Simulation summary

Calculations on an O atom (bonded to 3 Ga; 3.19 Å from the defect) at an O vacancy with one H 2.3 Å away (charge -1; as H on metal; the missing O was bonded to 3 Ga; the metals nearest to the vacant site are Ga at 1.0 Å, Ga at 1.7 Å, Ga at 3.0 Å, Ga at 3.5 Å and Ga at 3.6 Å) in a-Ga$_2$O$_3$ with HSE06 on r2SCAN geometries (remark: such values missed their lab check; a learned potential made the glass; metals trap two of the electrons; includes a lasting rearrangement of the glass) yield a ¹⁷O quadrupole coupling constant (C_Q) of 6.22 MHz.

Calculations on H$_2$(ad) + Br(ad) → HBr(ad) + H(ad) on tetragonal MoSi$_2$(110) with Mo/Si termination with harmonic transition-state theory on RPBE//rev-vdW-DF2 yield a log10 of the forward rate constant in site⁻¹ s⁻¹ at 200 °C and unit coverages of -1.7, a log10 of the forward rate constant in site⁻¹ s⁻¹ at 300 °C and unit coverages of 0.7, a log10 of the forward rate constant in site⁻¹ s⁻¹ at 400 °C and unit coverages of 2.5 and a log10 of the reverse rate constant in s⁻¹ at 300 °C, per site at unit coverages of 12.0.

With r2SCAN on HSE06 geometries, we obtain for a pair made of a Mg dopant on a Hf site and a Mg dopant on a Hf site in hafnium(IV) oxide (HfO$_2$) (Pca2$_1$) (charge -1, spin 1/2, about C1 symmetry, nucleus: Hf with 7 O at 2.04 to 2.50 Å, 3.25 Å from the atom with the most spin) (remark: this charge is never the stable one; the electron may be partly the host's own) a Voronoi spin population of the atom of 0.004 electrons.

Calculations on W at the Cu Σ3 (112)[1$\bar{1}$0] symmetric tilt GB (fcc) (one solute atom per 0.63 nm²) with DFT (PBEsol) (remark: only its sign in r2SCAN was checked against measurements) yield a change in Griffith work of interfacial separation per solute atom (Rice-Wang, negative if embrittling), solute at the energetically preferred site on either fracture surface of 0.14 eV.

With r2SCAN meta-GGA, we obtain for In at the Σ13 (31-40)[0001] symmetric tilt grain boundary in hcp Ru (one solute atom per 0.83 nm²) (remark: only its sign was checked against measurements; the host has moments that may be an artifact) a change in Griffith work of interfacial separation per solute atom (Rice-Wang, negative if embrittling), solute at the energetically preferred site on either fracture surface of -1.54 eV and a ΔW$_{sep}$ (solute at its lowest-energy fracture-surface site) of -0.30 J/m².

Calculations on the reaction Ti(CH3CH(CH3)O)2* → Ti(CH3CH(CH3)O)* + CH3CH(CH3)O* on Si/Ti-terminated C54-TiSi2(131) (axes a < b < c) with RPBE//rev-vdW-DF2 yield an intrinsic activation energy of the surface step, from the adsorbed reactant of 1.20 eV.

Calculations on a Pt dopant on a Si site in 4H-carborundum (4H polytype, charge -2, spin 1, on the hexagonal site of Si, about C3v symmetry, nucleus: C with 4 Si at 1.87 to 1.91 Å, 4.8 Å from the atom with the most spin, mean of 3 alike) with HSE06 hybrid DFT (remark: the ground state is unsure) yield a smallest-magnitude principal value of the ¹³C hyperfine tensor of 1.85 MHz, a ¹³C hyperfine principal value A$_2$ (intermediate in magnitude) of 1.92 MHz, an A(¹³C) principal value (largest in magnitude) of 3.25 MHz and a core contribution to A$_{iso}$(¹³C) of -0.29 MHz.

Calculations on CH$_3$CHCHC/Pt(111) with optB88-vdW//rev-vdW-DF2 (remark: the same calculation in rev-vdW-DF2 missed its lab check) yield a formation energy referenced to gas-phase CH$_4$ and H$_2$ of 3.10 eV.

Calculations on a surface Si atom (bonded to Ge and Si, and to 2 O of the adsorbate; 2.9 Å below the adsorbate-free surface's top heavy atom) beside reacted O3 (split into 2 × O (on Si) and O (on Ge and Si)) on Si$_{0.5}$Ge$_{0.5}$(100)-(2×1):Cl with one Cl per dimer atom (coverage 0.82 per nm²) with r2SCAN ΔSCF on r2SCAN+rVV10 geometries (remark: one random arrangement of the alloy; other products may be lower) yield a BE(Si 2p3/2) relative to E$_{vac}$ of the surface prior to adsorption (single-line experimental calibration) of 106.60 eV, a Si 2p3/2 CLS relative to the substrate component of 1.29 eV, a ΔBE_initial(Si 2p3/2) vs. substrate peak of 0.52 eV and a Si 2p3/2 final-state shift vs. the substrate line of 0.77 eV.

With RPBE on r2SCAN geometries, we obtain for the phosphorus recoil atom in gallium monophosphide (GaP) (F$\bar{4}$3m) (bonded to 4 Ga, 144-atom cell at 0 K, kicked about 3° off [111], 68° from pointing at a bonded neighbour, on a line that passes 2.0 Å from the Ga atom 4.0 Å ahead, one trajectory after a recoil of 11.9 eV) (remark: not checked against measurements) a highest potential energy of any trajectory frame, referenced to the ideal crystal of 9.65 eV.

Calculations on a pair made of a P dopant on a Si site and a P dopant on a Si site in disilicon dinitride oxide (Si$_2$N$_2$O) (Cmc2$_1$) (charge -2) with r2SCAN meta-GGA yield a Q_N (Bader, single atom at r = 1.5 Å from the defect centre) of -2.13 e, a Q_O (Bader, single atom at r = 1.8 Å from the defect centre) of -1.57 e, a Q_N (Bader, single atom at r = 1.9 Å from the defect centre) of -2.19 e, a Q_N (Bader, single atom at r = 2.1 Å from the defect centre) of -2.20 e, a Q_Si (Bader, single atom at r = 2.5 Å from the defect centre) of 3.13 e and a Q_Si (Bader, single atom at r = 2.8 Å from the defect centre) of 3.12 e.

With binary-encounter-Bethe (BEB) theory on Hartree-Fock orbitals with an ωB97M-V threshold, we obtain for gaseous TiH(iPr)3 (name: hydridotriisopropyltitanium) (remark: not checked against measurements) a peak total electron-impact ionisation cross-section of 28.6 Å² and an electron kinetic energy at the ionisation cross-section peak (E$_{peak}$) of 74 eV.

Calculations on the aqueous cleavage of the Si-H bond of Si(OH)-H on an edge of a ten-atom cage cut from silicon and capped with H, as on a (100) face (a cluster model of silicon) by HF with H3O⁺ (3 further explicit waters, etchant at 1 mol/L, its parts already together, an alternative to the lowest path found, associative path) with ωB97M-V/SMD//B3LYP-D4 (remark: this method missed its lab check) yield a Gibbs free energy barrier at 25 °C (largest rise from the reactants or any preceding minimum) of 76.3 kJ mol⁻¹.

With r2SCAN+rVV10, we obtain for (0001)-oriented wurtzite-type Al$_{0.75}$Y$_{0.25}$N between Zr(0001) electrodes at zero bias (8 cation planes thick, ordered alloy with zigzag chains of the rarer cation, hcp Zr strained to fit the film, single domain, planes counted from the interface that the polarization points away from) (remark: not checked against measurements; an interface reacted) a LDOS at E$_F$ (cation plane 7) of 0.0061 per eV per cation and a LDOS at E$_F$ (cation plane 8) of 0.050 per eV per cation.

With r2SCAN on HSE06 geometries, we obtain for a pair made of an Al dopant on a La site and an O-site vacancy in hexagonal lanthanum sesquioxide (P$\bar{3}$m1) (charge +1, spin 1/2, on the O site with 6 La at a mean 2.73 Å, about Cs symmetry, nucleus: La with 7 O at 2.32 to 2.73 Å, 7.43 Å from the atom with the most spin, mean of 2 alike) a Voronoi spin population of the atom of 0.001 electrons.

With HSE06 hybrid DFT, we obtain for a Ge vacancy with added 2 H near the interface of pseudomorphic Si0.5Ge0.5 on Si(001) (3.5 Å into the Si0.5Ge0.5 from interface 1) (remark: one site in one model; this method missed its lab check) a Fermi level position above the Si$_{0.5}$Ge$_{0.5}$ VBM where the stable charge state changes between 0 and -1 of 0.44 eV.

Calculations on Cl substituting for Si at the metastable form of the coincidence interface of Si-terminated NiSi2(111) with N-terminated TiN(111) (one solute atom per 0.88 nm², matched at 7:12 surface cells, rotated by 10.9°, TiN strained by -2.8% and -2.8%) with r2SCAN meta-GGA (remark: not checked against measurements; an idealized interface, with no sites tried inside the TiN; the clean interface may be only metastable; the solute relaxes over 1 Å off that site) yield an energy of the solute at its most stable segregation site minus that on a substitutional site in bulk NiSi$_2$ of -1.82 eV.

With LAK ΔSCF on r2SCAN geometries, we obtain for amorphous In-Ga oxide (In:Ga = 2:1) (defect-free, quenched sample 8) (remark: such values missed their lab check; a learned potential made the glass) an avg. O 1s − In 3d BE separation shift (sample minus In$_2$O$_3$ crystal) of 0.07 eV and an average O 1s − Ga 2p core-level binding energy difference minus that of crystalline β-Ga$_2$O$_3$ of -0.39 eV.

Calculations on a Ru atom (in O3Ru; bonded to 3 O, and to In of the surface) of reacted RuO4 (split into O3Ru (on In and P) and O (on In and P)) on clean (110) surface of InP (coverage 0.68 per nm²) with PBEsol ΔSCF on r2SCAN+rVV10 geometries (remark: not checked against measurements; other products may be lower; less sure, as electrons probably drifted into a level that the hole pulls down; less sure for a transition metal in a compound) yield a Ru 3d5/2 BE shift from Ru with 4 bonded O neighbors in RuO$_4$ vapor of -9.07 eV.

Calculations on rutile GeO$_2$:Mo (P42/mnm) with Mo_Ge on 2.08% of Ge sites, 7.5×10²⁰ cm⁻³ (periodic array of neutral dopants, at the undoped r2SCAN lattice, no spin-orbit coupling) with LAK on r2SCAN geometries (remark: not checked against measurements) yield a CBM weight on Mo of 0.3 % and a conduction band edge spin splitting (minority minus majority) of 0.007 eV.

Calculations on polar o-ZrO$_2$ with 6.25% of the cations replaced by In and 1.56% of the O sites left vacant as compensation ((001) film at 0% biaxial strain, one quasi-random Zr30In2O63 cell, uniform polarization reversal through the tetragonal structure) with HSE06 on r2SCAN+rVV10 geometries (remark: not checked against measurements) yield a ferroelectric switching barrier of 31.9 meV per formula unit.

With HSE06 hybrid DFT, we obtain for an O vacancy in the near-interface region of SiO$_2$ on strained Si$_{0.75}$Ge$_{0.25}$(001) (matched to Si) (0.9 Å into the Si0.75Ge0.25 from interface 1, total charge 0, reaction: Si-Si + HCl → Si-Cl + H-Si) (remark: one path at one site in one model; more than one step, with one saddle converged; not checked against measurements) a barrier for the forward reaction of 0.66 eV and a reverse activation energy of 1.79 eV.

Calculations on decohesion between adjacent (101) planes in zirconium trialuminide (ZrAl$_3$) (I4/mmm) (D023 structure, cut between atomic planes 0.49 Å apart, with Al outermost on both sides) with r2SCAN+rVV10 on r2SCAN geometries (remark: not checked against measurements) yield a relaxed cleavage energy (sum over both faces, 1×1 cell) of 4.03 J/m², an unrelaxed work of separation (both surfaces combined) of 4.27 J/m² and a peak cohesive stress in unrelaxed cleavage, approximated by the stress at r2SCAN's peak-stress opening of 25.7 GPa.

Calculations on Co at the coincidence interface of Mo(110) with two sheets of graphene (one solute atom per 1.12 nm², matched at 16:22 surface cells, rotated by 6.2°, graphene strained by -0.1% and -2.6%) with r2SCAN+rVV10 (remark: not checked against measurements; an idealized interface, with no sites tried inside the graphene) yield a solute binding energy at the most stable site relative to a substitutional site in bulk Mo, negative if bound of -0.59 eV.

With LAK on r2SCAN geometries, we obtain for an In atom (bonded to 4 O and 1 H; to 5 O without the defect; 2.09 Å from the defect) at an O vacancy holding one H (charge +1; as H on metal; the missing O was bonded to 3 In and 1 Zn; nearest metals In at 2.0 Å, In at 2.3 Å, Zn at 2.6 Å, In at 2.7 Å and In at 3.6 Å) in In-Zn-O in the amorphous phase (In:Zn at. ratio 1:3) (remark: such values missed their lab check, which had only other elements; a learned potential made the glass) a quadrupole coupling constant C_Q of ¹¹⁵In of 367 MHz.

Calculations on the gas-phase reaction LaCp2(NiPr2) → LaCp2 + NiPr2 with a collision-limit estimate on ωB97M-V//PBE0-D3(BJ) (remark: not checked against measurements) yield an upper limit of log10 k∞ (k∞ in s⁻¹) at 200 °C of -18.9, an upper limit of log10 k∞ (k∞ in s⁻¹) at 300 °C of -11.9 and an upper limit of log10 k∞ (k∞ in s⁻¹) at 400 °C of -7.0.

Calculations on an interface-adjacent O vacancy in the SiO$_2$/4H-SiC(1$\bar{1}$00) heterostructure (2.0 Å into the amorphous SiO2 from interface 1, at a site bonded to 2 Si) with HSE06 hybrid DFT (remark: one site in one model; one charge is only metastable; a nearby site is lower; a lower state of another sort isn't counted; the carrier is trapped on other atoms nearby; this method missed its lab check; includes rebonding) yield a vertical transition level for charge -2 to -1 above the VBM of 4H-SiC of 2.68 eV, a Franck-Condon shift in the final state of the -2 → -1 charge transition of 1.62 eV and a ΔQ between the relaxed geometries of charge states -1 and -2 of 13.9 amu^½ Å.

Calculations on an O atom (bonded to 3 In and 1 Zn; 3.67 Å from the defect) at interstitial H (charge +1; as a hydroxyl; nearest metals Zn at 2.4 Å, In at 2.8 Å, In at 2.8 Å, In at 2.9 Å and In at 3.2 Å) in In-Zn-O in the amorphous phase (In:Zn at. ratio 2:1) with HSE06 on r2SCAN geometries (remark: such values missed their lab check; a learned potential made the glass) yield a ¹⁷O quadrupole coupling constant (C_Q) of 2.30 MHz.

Calculations on BDMADMS adsorption on bare Pd(111) (coverage 0.95 per nm², intact) with r2SCAN+rVV10 yield a shortest N-Pd bond length between adsorbate and surface of 2.27 Å, a largest-magnitude change in Si-N bond length on adsorption (signed) of 0.072 Å, a largest-magnitude change in C-N bond length on adsorption (signed) of 0.039 Å and a largest-magnitude change in Si-C bond length on adsorption (signed) of -0.018 Å.

Calculations on TaCl5 adsorbed on bare Al(111) (coverage 0.91 per nm², intact) with vdW-DF2 (remark: the slab relaxes otherwise than in r2SCAN+rVV10) yield a shortest Ta-Al bond length between adsorbate and surface of 2.76 Å.

Calculations on the Se_N substitutional at a three-Ga-backed N dangling-bond site near a SiO$_2$/polar-face GaN interface (1.1 Å into the GaN from interface 2, the N face, (000-1), of GaN against SiO2) with HSE06 hybrid DFT (remark: one site in one model; its depth differs with its charge; this method missed its lab check) yield a Fermi level position above the GaN VBM where the stable charge state changes between +2 and +1 of 0.15 eV.

With HSE06 on r2SCAN geometries, we obtain for interstitially incorporated Ni in amorphous MgAl$_2$O$_4$ (charge +2, Fermi level at mid-gap, mean over cells' lowest sites) (remark: not checked against measurements; a learned potential made the glass) a solution energy relative to an isolated Ni atom of -2.67 eV.